According to PBEsol, Cu2SnSSe2 (space group Cmc21) has a ΔE_f of -0.28 eV/atom. According to HSE06, marcasite FeTe2 (space group Pnnm) has a theoretical lowest direct bandgap of 1.447 eV. At the optPBE-vdW level, ordered Ge0.75Sn0.25 (space group P-4m2) shows an electronic density of states near the Fermi level (within about 0.2 eV) of 0.078 states/eV per atom. According to MACE-MPA-0 (machine-learned potential), ReVS3Se (space group P3m1) (remark: doubtful: it includes the strain energy of another functional's geometry) has a ΔE_f of -0.52 eV/atom. According to DD-r2SCANH, MgHgZn2Se4 (space group I-42m) has a theoretical bandgap energy of 2.29 eV. According to r2SCAN, normal spinel MgAl2O4 (+2% uniaxial strain parallel to [110]) has a theoretical bandgap energy of 6.03 eV. At the HSE06 level, Rb2LiIrBr6 (space group P-3m1) (remark: doubtful: it includes the strain energy of another functional's geometry) shows a ΔE_f of -1.36 eV/atom. According to r2SCAN-L, CaLaAu2As2 (space group P-3m1) has a ΔE_f of -0.95 eV/atom.